PET-OMAD-S (machine-learned potential) run on HfZr3Se4S4 (C2) finished: mixing energy relative to HfZr₃S₈ and HfZr₃Se₈ in the C222 structure = 16.21 meV per atom
r²SCAN run on monoclinic Zr₃HfSe₂S₆ (No. 5) (remark: doubtful: the cell and its end members may not have kept one structure) finished: mixing energy relative to HfZr₃S₈ and HfZr₃Se₈ in the C222 structure = 12.81 meV per atom